At the PBEsol + non-self-consistent spin-orbit coupling on rescaled r2SCAN geometries level, a free-standing wire, 0.42 nm across and running along [110], of cubic Mo (molybdenum) (space group Im-3m) (4 atoms per repeat, 300 K, current along the wire) (remark: not checked against measurements) shows a ballistic Landauer conductance of 4.01 G₀, a ballistic conductance per unit cross-sectional area of 2.24 ×10¹⁵ S/m², a ballistic G/A as a fraction of the bulk value of 1.83 and a bulk-normalized conductivity (CRTA, same τ as bulk) of 1.47.
At the DFT (r2SCAN) level, tetragonal SiO2 (silica) (space group P41212) (α-cristobalite structure, in tension along [110], other stresses relaxed) (remark: the structure may change to another form before the highest stress; past the first instability in r2SCAN) shows a lateral strain normal to both the tensile axis and [001] at 37.5% elongation of -5.2 %, a lateral strain normal to both the tensile axis and [001] at 40% elongation of -5.6 %, a lateral strain normal to both the tensile axis and [001] at 42.5% elongation of -6.1 %, a lateral strain normal to both the tensile axis and [001] at 45% elongation of -6.5 %, a lateral strain normal to both the tensile axis and [001] at 47.5% elongation of -6.8 % and a lateral strain normal to both the tensile axis and [001] at 50% elongation of -7.1 %.
At the PBEsol on HSE06 geometries level, C on O's site next to Sc on Hf's site in HfO2 (space group Pca21) (charge 0, spin 1/2, on the O site with 3 Hf at a mean 2.10 Å, about C1 symmetry, nucleus: Hf with 6 O at 2.08 to 2.31 Å and 1 C at 2.35 Å, 2.35 Å from the atom with the most spin) (remark: this charge is never the stable one; the electron may be partly the host's own; the isotropic part lacks core polarization) shows a Hf-177 isotropic HFCC of 107 MHz and a dipolar ¹⁷⁷Hf hyperfine coupling constant T (A∥ = a_iso + 2T) of 8.39 MHz.
At the HISS + one-dimensional multiphonon theory with HSE06 coupling level, a H–Si defect pair (H(i)–Si(N)) in β-silicon nitride (space group P63/m) (on the N site with 3 Si neighbours at a mean 1.73 Å, net spin 0 μB at charge +2 and 1 μB at charge +1, in a metastable form at charge +1) (remark: one charge is never the lowest (negative U); the pair isn't bound at some charges; other routes probably dominate; depends on where the coupling is taken; such values missed their lab check badly, and real capture can be far faster) shows a direct NMP electron capture cross section, 300 K, charge state +2 of 3.1e-21 cm².
According to DD-PBE0 on HSE06 geometries, a C–B defect pair (C(N)–B(Al)) in AlN (aluminum nitride) (charge +2, spin 1/2, about Cs symmetry, nucleus: B with 2 N at 1.50 to 1.51 Å and 1 C at 1.54 Å, part of the defect, 1.54 Å from the atom with the most spin) has an isotropic ¹¹B hyperfine coupling constant of -22.2 MHz, a dipolar hyperfine coupling T of ¹¹B (A∥ = a_iso + 2T) of 1.90 MHz, a CQ(¹¹B) of 4.47 MHz and a net spin within the atom's Voronoi cell of -0.004 electrons.
According to harmonic transition-state theory on optB88-vdW//rev-vdW-DF2, splitting of CH2CHCH2* into CH2CHCH* and H* on Si-terminated RhSi(011) in the MnP structure type, indexed with b < a < c, precovered by 10.1 Si per square nanometre (1.58 nm² cell) (remark: the same calculation in rev-vdW-DF2 missed its lab check on clean surfaces' barriers; the surface itself rearranges; the search may have missed a lower arrangement of the layer) has a common logarithm of the rate constant of the back reaction in s⁻¹ per site, at 300 °C and unit coverages of -5.3.
At the r2SCAN+rVV10 level, wurtzite GaN with 25% Sr and 25% Ti on the cation sublattice (stress-free, one quasi-random Ga24Sr12Ti12N48 cell) shows an ECN of Ga of 3.8, a mean bond length at Ga sites of 1.967 Å, an ECN of Sr of 4.3, a mean bond length at Sr sites of 2.472 Å, an ECN of Ti of 3.6 and a mean bond length at Ti sites of 1.916 Å.
According to a mean-field microkinetic model on rev-vdW-DF2 (worse than guessing on published processes), thermal ALD of ScSi on Sc/Si-terminated ScSi(010) (axes c < a < b) from ScCp2Cl, then Si2Cl6, then H2 (doses: 10 Pa for 2 s then 100 Pa for 10 s then 100 Pa for 10 s, with 5 s purges) (remark: this model missed its lab check; the model has no silicide that is richer in Si; the model has no sink for the precursor's carbon, so any that stays limits growth; some by-products' volatility is assumed; saturation is unsure, as dense layers rebuild the surface; no growth of ScSi, with solid ScCl3 favoured; that may be false, as this functional puts deposition too far uphill) has a net per-cycle Sc growth at 100 °C of 0.00 atoms/nm².
According to DD-r2SCAN, an Y–Ga defect pair (Y(Al)–Ga(Al)) in α-alumina (space group R-3c) (in its lowest form at each charge) (remark: the supercell may bias an open shell's anisotropy; not checked against measurements) has an algebraically smallest eigenvalue of Pij, the elastic dipole tensor, in the +1 charge state with EF at the valence-band edge (positive if the crystal expands) of 26.8 eV, an intermediate principal value of the force dipole tensor (elastic dipole, positive for dilation of the crystal) in the +1 charge state, EF at the valence band top of 28.0 eV and a most positive principal value of the elastic dipole tensor for charge state +1, Fermi level pinned at the VBM (positive for an expansive defect) of 32.7 eV.
At the level of a mean-field microkinetic model on r2SCAN+rVV10//rev-vdW-DF2 (worse than guessing on published processes), thermal ALD of Ir on Ir(100) from Ir(C2H4)2(acac), then O2, then H2 (doses: 10 Pa for 2 s then 100 Pa for 10 s then 100 Pa for 10 s, with 5 s purges, acac: acetylacetonate) (remark: this model missed its lab check; the precursor already loosens a ligand as it lands; the model has no sink for the precursor's carbon, so any that stays limits growth; no sign that the precursor is stable) shows an upper temperature limit of the ALD window (scanned from 50 to 400 °C) of 400 °C.
At the HISS level, interstitial O near the a-Al2O3/a-SiO2 interface (4.7 Å into the amorphous Al2O3 from interface 1, bonded to 2 Al + 1 O at charge +1, bonded to 3 Al at charge -2, Fermi level at the VBM of amorphous Al2O3, against O2 molecules) (remark: one site in one model; includes a wider rearrangement of the stack; not checked against measurements) shows a formation energy of the defect with charge q = 0 of 0.46 eV.
At the RPBE level, Ge located at the Σ5 (001) twist grain boundary of fcc Rh (one solute atom per 0.72 nm²) (remark: the same calculation in r2SCAN missed its lab check) shows an E_seg,min (from a bulk Rh substitutional site, negative if bound) of -0.52 eV.